We ran PBEsol+SOC on Re substituting for Ti in TiS2 (space group I41/amd) (1 in 8) (remark: doubtful: the moment doesn't fit the electron count, so bands are partly filled on this k-mesh) and found that its M_tot per cell is 0.845 μ_B, its maximum local spin moment is 0.462 μ_B and its maximum on-site orbital magnetic moment (absolute value) is 0.074 μ_B. When Fe substituting for Mn (site 1 of 2) in Mn3Rh2Se8 (space group C2/m) (1 in 6) is calculated with HISS (remark: not the ground state), the M_tot per cell is 21 μ_B and the maximum local spin moment is 4.623 μ_B. When a Pb_Al center in Ga3AlN2P2 (space group Amm2, no. 38) (1 in 4) is calculated with DFT-PBEsol (remark: doubtful), the M_tot per cell is 0.333 μ_B and the maximum local spin moment is 0.050 μ_B. When a Eu_Gd center in gadolinium copper oxide GdCuO2 (space group P6_3/mmc, no. 194) (1 in 8) is calculated with OFR2, the M_tot per cell is 55 μ_B and the maximum local spin moment is 6.631 μ_B. We ran r²SCAN+D3(BJ) on a Sb_Se center (site 4 of 5) in WMo3S3Se5 (space group Pm, no. 6) (1 in 10) (remark: doubtful: the moment doesn't fit the electron count, so bands are partly filled on this k-mesh) and found that its M_tot per cell is 0.654 μ_B and its maximum local spin moment is 0.152 μ_B. When a neutral v_Mg center (next to 1 S and 3 Te) in MgZn3S2Te2 (space group P3m1, no. 156) (48-atom cell) is calculated with DFT-PBEsol (remark: doubtful), the M_tot per cell is 0.222 μ_B and the maximum local spin moment is 0.040 μ_B. We ran MS0 on a neutral v_Mg center in Mg-Mn-Pd compound MgMnPd6 (space group I4mm, no. 107) (32-atom cell) (remark: doubtful) and found that its M_tot per cell is 23.7 μ_B. We ran DFT-r2SCAN on an As_S center (site 3 of 3) in Y3CuGeS7 (space group P6_3, no. 173) (1 in 14) and found that its M_tot per cell is 1 μ_B and its maximum local spin moment is 0.247 μ_B. We ran TM on Ge substituting for O (2-fold site) in CuSiO3 (space group Pmma) (1 in 24) (remark: not the ground state; doubtful: the moment doesn't fit the electron count, so bands are partly filled on this k-mesh) and found that its M_tot per cell is 5.596 μ_B and its maximum local spin moment is 0.667 μ_B. We ran DFT-HSE06 on an As_Te center (5-fold site) in francium telluride Fr2Te3 (space group Cc, no. 9) (1 in 18) and found that its M_tot per cell is 1 μ_B and its maximum local spin moment is 0.272 μ_B. When a neutral H vacancy in BeH2 (space group I-42d) (48-atom cell) is calculated with Hartree-Fock, the M_tot per cell is 1 μ_B and the maximum local spin moment is 0.059 μ_B. We ran AM05 on an O_P center (site 4 of 7) in indium aluminum phosphide In4Al3P7 (space group R3m, no. 160) (1 in 21) (remark: doubtful: the moment doesn't fit the electron count, so bands are partly filled on this k-mesh) and found that its M_tot per cell is 0.756 μ_B and its maximum local spin moment is 0.047 μ_B. We ran DFT-r2SCAN on a Te_I center in a sheet of lanthanum platinum iodide LaPtI (1 in 8) and found that its M_tot per cell is 0.985 μ_B and its maximum local spin moment is 0.080 μ_B. We ran DFT-PBEsol on a Pb_Ru center in Ru-Al compound RuAl2 (space group I4/mmm, no. 139) (4.17% Pb) (remark: doubtful) and found that its M_tot per cell is 0.000 μ_B. We ran DFT-r2SCAN on a Mn_Li center in LiBaBO3 (space group P2_1/c, no. 14) (1 in 4) and found that its M_tot per cell is 4 μ_B and its maximum local spin moment is 3.785 μ_B. We ran vdW-DF-cx on P substituting for O in CaSc2O4 (space group I41/amd) (1 in 16) and found that its M_tot per cell is 1 μ_B and its maximum local spin moment is 0.577 μ_B. We ran PBEsol+D3(BJ) on a Mg_Si center (site 2 of 2) in silica (space group P-1, no. 2) (1 in 12) and found that its M_tot per cell is 2 μ_B and its maximum local spin moment is 0.306 μ_B. When a neutral Se_Cr center (next to 3 S and 3 Se) in Cr2S3Se (space group P3m1, no. 156) (24-atom cell) is calculated with vdW-DF-C09 (remark: doubtful: the moment doesn't fit the electron count, so bands are partly filled on this k-mesh), the M_tot per cell is 0.897 μ_B and the maximum local spin moment is 1.530 μ_B. We ran DFT-r2SCAN on an Ir_Sr center in strontium copper oxide SrCu2O2 (space group I4_1/amd, no. 141) (25% Ir) and found that its M_tot per cell is 3 μ_B. We ran r²SCAN+D4 on a neutral v_Cu center in potassium thorium copper sulfide KThCuS3 (space group Cmcm, no. 63) (36-atom cell) and found that its M_tot per cell is 1 μ_B and its maximum local spin moment is 0.155 μ_B. We ran DFT-r2SCAN on a Br_Se center (next to 3 Ag and 1 Cr) in strontium silver chromium selenide SrAgCrSe3 (space group P2_1/m, no. 11) (8.33% Br) and found that its M_tot per cell is 13 μ_B and its maximum local spin moment is 3.591 μ_B. We ran r²SCAN+D3(BJ)-ATM on Cu substituting for Be in SrBeF4 (space group P21/c) (1 in 8) and found that its M_tot per cell is 1 μ_B and its maximum local spin moment is 0.769 μ_B. We ran DFT-HSE06 on a neutral Va_V center in strontium vanadium nitride Sr3VN3 (space group Cmcm, no. 63) (28-atom cell) and found that its M_tot per cell is 3 μ_B and its maximum local spin moment is 0.588 μ_B. We ran DFT-r2SCAN on a neutral Be_As center in potassium beryllium arsenide K4BeAs2 (space group R-3m, no. 166) (49-atom cell) and found that its M_tot per cell is 3 μ_B and its maximum local spin moment is 0.376 μ_B. We ran HISS on a neutral Ni_Co center in copper cobalt nickel oxide CuCoNiO4 (space group Imma, no. 74) (28-atom cell) and found that its M_tot per cell is 1 μ_B and its maximum local spin moment is 0.878 μ_B. We ran HLE16 on a neutral Cu_i center in barium strontium chromium fluoride BaSr2CrF8 (space group P-1, no. 2) (36-atom cell) (remark: doubtful: the moment doesn't fit the electron count, so bands are partly filled on this k-mesh) and found that its M_tot per cell is 12.4 μ_B and its maximum local spin moment is 4.005 μ_B. We ran r²SCAN+D3(BJ) on a F_O center (site 3 of 3) in yavapaiite-type BaZrP2O8 (1 in 24) and found that its M_tot per cell is 1 μ_B and its maximum local spin moment is 0.437 μ_B. We ran PBEsol0 on an Au_Ga center (site 1 of 3) in gallium telluride Ga7Te10 (space group R32, no. 155) (1 in 14) (remark: doubtful) and found that its M_tot per cell is 1.999 μ_B. We ran DFT-r2SCAN on a neutral Li_Nb center in lithium barium niobium oxide Li2BaNb2O7 (space group I4/mmm, no. 139) (24-atom cell) (remark: doubtful) and found that its M_tot per cell is 4 μ_B and its maximum local spin moment is 0.840 μ_B. We ran HSE06+D3(BJ) on neutral antisite Ti on the I sublattice in TiBr$_2$I (space group Ama2) (32-site supercell) (remark: doubtful) and found that its M_tot per cell is 3 μ_B and its maximum local spin moment is 0.848 μ_B. When Te substituting for I (site 3 of 3) in Ba4PI5 (space group P-1) (1 in 15) is calculated with optB86b-vdW, the M_tot per cell is 1.002 μ_B. We ran DFT (LDA) on a Sn_P center (next to 4 Al) in In2Al3P3As2 (space group Cm, no. 8) (11.1% Sn) (remark: doubtful) and found that its M_tot per cell is 0.378 μ_B and its maximum local spin moment is 0.112 μ_B.